Calculated properties

Cu2NaSiO4 [I-42m, no. 121] was studied in r2SCAN, where its formation energy from the elements equals -1.76 eV per atom.
NaBaNbO4 [P-3m1] was studied in PBE, where its cell volume per atom equals 17.6 Å3/atom.
Ga6Pt7Sc4 [Im-3m, no. 229] was studied in r2SCAN, where its magnetic moment per atom equals 0.00 Bohr magnetons per atom.
Within r2SCAN+rVV10, OsCrCa2O6 [R-3, no. 148] is found to have a magnetic moment per atom of 0.00 Bohr magnetons per atom.
Within r2SCAN, InCu2Sc2 [P4/mbm, no. 127] is found to have a magnetic moment per atom of 0.00 Bohr magnetons per atom.
BGGSe [P1, no. 1] was studied in HSEsol, where its cell volume per atom equals 26.2 Å3/atom.
CsSbB2O6 [Cc, no. 9] was studied in HSE06, where its computed minimum direct energy gap equals 5.08 eV.
Co4F15 [P1, no. 1] was studied in r2SCAN+U, where its maximum on-site magnetic moment equals 3.11 Bohr magnetons, its saturation magnetic polarisation J_s equals 0.05 T and its energy by which FM order is favored over the best competing order equals -21 meV per magnetic atom.
CrRbCl3 [Cmcm, no. 63] was studied in r2SCANh, where its maximum on-site magnetic moment equals 3.43 Bohr magnetons, its saturation magnetic polarisation J_s equals 0.00 T and its energy by which FM order is favored over the best competing order equals -58 meV per magnetic atom.
NbTaNa6Se8 [F-43m, no. 216] was studied in HSE06, where its computed minimum direct energy gap equals 3.39 eV, its density ρ equals 2.37 g/cc and its formation energy with respect to competing phases equals 0 meV/atom.
GaMoW4B2 [I4/mcm, no. 140] was studied in r2SCAN, where its shear modulus G equals 157 GPa and its E-modulus equals 401 GPa.
Within r2SCAN, Ni3Cu2O5 [R-3m, no. 166] is found to have a cell volume per atom of 9.1 Å3/atom.
Fe5Mn3As4 [Pm, no. 6] was studied in r2SCAN, where its magnetic moment per atom equals 0.10 Bohr magnetons per atom.
Mo3Ni2K8O16 [P1, no. 1] was studied in r2SCAN+U, where its density ρ equals 2.86 g/cc.
AgYSe2 [P212121, no. 19] was studied in r2SCAN+rVV10, where its formation energy from the elements equals -1.42 eV per atom.
Within r2SCAN, GdNbVN4 [Amm2] is found to have a shear modulus G of 136 GPa and an E-modulus of 335 GPa.
LaTh2SiN5 [I4/mcm] was studied in G0W0 with the Bethe-Salpeter equation (from r2SCAN), where its computed optical energy gap from BSE on top of G0W0 equals 2.56 eV, its G0W0-BSE energy of the first direct exciton equals 2.63 eV and its computed binding energy of the exciton associated with the optical gap equals 0.13 eV.
Within PBE, Ni2VScSi2 [Pmn21, no. 31] is found to have a formation energy from the elements of -0.71 eV per atom.
Cs3AsS3 [P213] was studied in HSEsol, where its computed energy gap equals 3.34 eV.
Within r2SCAN+D4, P3O4F5 [Cm, no. 8] is found to have a magnetic moment per atom of 0.00 Bohr magnetons per atom.
Within HSE06, lithium aluminate [I41/amd, no. 141] is found to have a magnetic moment per atom of 0.00 Bohr magnetons per atom.
Within r2SCAN+U, FeRbCl3 [C2/c, no. 15] is found to have a density ρ of 3.13 g/cc and a formation energy with respect to competing phases of -19 meV/atom.
HgSi2H6 [P21/c, no. 14] was studied in HSE06, where its computed energy gap equals 3.33 eV.
CsMnScTe3 [Cmcm] was studied in r2SCAN, where its magnetic moment per atom equals 0.00 Bohr magnetons per atom.
Ca4Mg4Fe3H22 [P-43m] was studied in r2SCAN, where its cell volume per atom equals 8.8 Å3/atom.
molybdenum dinitride [P63/mmc, no. 194] was studied in PBE, where its computed minimum direct energy gap equals 1.23 eV.
Within r2SCAN+rVV10, PdNdSb2 [P4/nmm, no. 129] (remark: 4f moments left out) is found to have a magnetic moment per atom of 0.00 Bohr magnetons per atom.
Within r2SCAN+rVV10, CsN3 [P4/mmm] is found to have a magnetic moment per atom of 0.00 Bohr magnetons per atom.
Within PBE, HoBi2O4Br [P4/mmm] is found to have a density ρ of 8.46 g/cc and a formation energy with respect to competing phases of -50 meV/atom.
Ca2CsCl5 [Cmcm, no. 63] was studied in r2SCAN+rVV10, where its computed energy gap equals 5.64 eV.
CaCsBr2Cl [Cmcm, no. 63] was studied in PBE, where its cell volume per atom equals 36.0 Å3/atom.
Ni2USi2 [I4/mmm, no. 139] was studied in PBE, where its density ρ equals 9.18 g/cc, its formation energy with respect to competing phases equals -73 meV/atom, its E_coh equals 5.59 eV per atom and its total DOS at the Fermi energy equals 1.10 per eV per atom.